Simulation summary

crystal & space group & case & method & remark & result \\
\hline
CuAu-I GaAlAs$_2$ & - & Ta interstitial, ordered alloy & r2SCAN with HSE06 band edges & a lower state may be missing; such peaks were too low in GaN & vertical emission energy for radiative electron capture by the +2 state 0.84 eV \\
t-zirconium(IV) oxide & - & Se dopant on an O site & r2SCAN with HSE06 band edges & the carriers may be the host's own; such peaks were too low in GaN & emission maximum assuming radiative hole capture by a center of charge -2 4.36 eV \\
2H-molybdenum(IV) selenide & - & Ru interstitial & r2SCAN+rVV10 with HSE06 band edges & a lower state may be missing; such peaks were too low in GaN & emission maximum assuming radiative hole capture by a center of charge -1 0.73 eV \\
t-hafnium(IV) oxide & - & Ti interstitial & r2SCAN with HSE06 band edges & a lower state may be missing; a charge may not be stable; such peaks were too low in GaN & emission maximum assuming radiative hole capture by a center of charge +3 2.27 eV \\
hafnium zirconate & Cmmm, no. 65 & Ta dopant on a Zr site & r2SCAN with HSE06 band edges & such peaks were too low in GaN; this method missed its lab check on levels & emission maximum assuming radiative hole capture by a center of charge 0 3.36 eV \\
zirconium(IV) silicate & I4$_1$/amd, no. 141 & F dopant on an O site & r2SCAN with HSE06 band edges + a polaron self-interaction correction & a charge may not be stable; such peaks were too low in GaN; this method missed its lab check on levels & emission maximum assuming radiative hole capture by a center of charge 0 4.47 eV \\
Dy2O3 & Ia-3 & Ti on Dy's site, on the 8a site with 6 O neighbours at a mean 2.28 Å & r2SCAN with HSE06 band edges & such peaks were too low in GaN; this method missed its lab check on levels & emission maximum assuming radiative hole capture by a center of charge 0 2.88 eV \\
wurtzite cadmium monosulfide & P6$_3$mc, no. 186 & Ge dopant on a Cd site & r2SCAN+rVV10 with HSE06 band edges & a charge may not be stable; such peaks were too low in GaN & emission maximum assuming radiative hole capture by a center of charge +1 0.59 eV \\
alpha-aluminium trifluoride & - & Ru interstitial & r2SCAN with HSE06 band edges & a lower state may be missing; an unsure finite-size correction; the guest may have taken a host atom's site; such peaks were too low in GaN & vertical emission energy for radiative electron capture by the +3 state 5.66 eV \\
YAl$_3$N$_4$ & Cm, no. 8 & Mo dopant on an Y site, ordered alloy & r2SCAN with HSE06 band edges & such peaks were too low in GaN & emission maximum assuming radiative hole capture by a center of charge +1 1.38 eV \\
bixbyite lanthanum sesquioxide & - & Bi dopant on a La site, at the 8a Wyckoff position with 6 O nearest neighbours, average distance 2.45 Å & r2SCAN with HSE06 band edges & such peaks were too low in GaN & vertical emission energy for radiative electron capture by the +2 state 2.06 eV \\
zinc-blende aluminium arsenide & F-43m, no. 216 & Co dopant on an Al site & r2SCAN with HSE06 band edges & such peaks were too low in GaN; this method missed its lab check on levels & vertical emission energy for radiative electron capture by the 0 state 1.29 eV \\
lead(II) zirconate & Pbam, no. 55 & Sr dopant on a Pb site, 4h Wyckoff site, 8 O neighbours, mean distance 2.73 Å & r2SCAN with HSE06 band edges & may be too deep; such peaks were too low in GaN & emission maximum assuming radiative hole capture by a center of charge -2 2.76 eV \\
MgO & Fm-3m & Nb on Mg's site & r2SCAN with HSE06 band edges & such peaks were too low in GaN & emission maximum assuming radiative hole capture by a center of charge +1 2.38 eV \\
sapphire (aluminum(III) oxide) & - & H interstitial & r2SCAN with HSE06 band edges & such peaks were too low in GaN & emission maximum assuming radiative hole capture by a center of charge -1 2.83 eV \\
rhombohedral yttrium oxide fluoride & R-3m, no. 166 & Zn dopant on an Y site & r2SCAN with HSE06 band edges & such peaks were too low in GaN; this method missed its lab check on levels & vertical emission energy for radiative electron capture by the 0 state 4.40 eV \\
monoclinic diarsenic triselenide & - & B interstitial & r2SCAN+rVV10 with HSE06 band edges & a lower state may be missing; such peaks were too low in GaN & emission maximum assuming radiative hole capture by a center of charge 0 0.60 eV \\
IGZO & R3m, no. 160 & K dopant on an In site & r2SCAN with HSE06 band edges + a polaron self-interaction correction & such peaks were too low in GaN & vertical emission energy for radiative electron capture by the -1 state 0.94 eV \\
rutile magnesium difluoride & - & Si interstitial & r2SCAN with HSE06 band edges & a lower state may be missing; an unsure finite-size correction; the guest may have taken a host atom's site; such peaks were too low in GaN & emission maximum assuming radiative hole capture by a center of charge +1 3.43 eV \\
bixbyite diindium trioxide & Ia-3, no. 206 & Si dopant on an O site & r2SCAN with HSE06 band edges & an unsure finite-size correction; such peaks were too low in GaN & emission maximum assuming radiative hole capture by a center of charge +4 0.64 eV \\
cuprite red copper oxide & - & Ru dopant on a Cu site & r2SCAN with HSE06 band edges & such peaks were too low in GaN & vertical emission energy for radiative electron capture by the +1 state 0.97 eV \\
rhombohedral LaAlO3 & R-3c & Sn on La's site & r2SCAN with HSE06 band edges & such peaks were too low in GaN; this method missed its lab check on levels & vertical emission energy for radiative electron capture by the +1 state 1.11 eV \\
tetragonal lead(II) titanate & - & C dopant on a Ti site & r2SCAN with HSE06 band edges & such peaks were too low in GaN & vertical emission energy for radiative electron capture by the +2 state 1.62 eV \\
tetragonal perovskite barium metatitanate & - & As dopant on an O site, at the 1b Wyckoff position with 2 Ti nearest neighbours, average distance 2.05 Å & r2SCAN with HSE06 band edges & the perfect host is probably unstable at 0 K; a charge may not be stable; such peaks were too low in GaN; this method missed its lab check on levels & emission maximum assuming radiative hole capture by a center of charge -1 1.68 eV \\